Simulation summary

zircon (ZrSiO₄), F–F complex (F_O–F_O); r²SCAN; lowest obtained energy ΔE_min at 3.38 Å defect spacing and charge +2, measured from the closest-pair configuration -0.04 eV; lowest obtained energy ΔE_min at 4.06 Å defect spacing and charge +2, measured from the closest-pair configuration 0.08 eV; lowest obtained energy ΔE_min at 4.16 Å defect spacing and charge +2, measured from the closest-pair configuration -0.06 eV; lowest obtained energy ΔE_min at 4.21 Å defect spacing and charge +2, measured from the closest-pair configuration 0.15 eV; lowest obtained energy ΔE_min at 4.55 Å defect spacing and charge +2, measured from the closest-pair configuration -0.06 eV; lowest obtained energy ΔE_min at 4.92 Å defect spacing and charge +2, measured from the closest-pair configuration -0.03 eV